DD-PBE0 on HSE06 geometries gives a Mg–Y defect pair (Mg_Zr–Y_Zr) in baddeleyite (zirconium oxide) (charge 0, spin 1/2, about C1 symmetry, nucleus: Zr with 7 O at 2.11 to 2.28 Å, 3.12 Å from the atom with the most spin) (remark: the isotropic part is numerically unsure by about 3 MHz; the isotropic part lacks core polarization) a ⁹¹Zr isotropic hyperfine coupling constant of 3.37 MHz.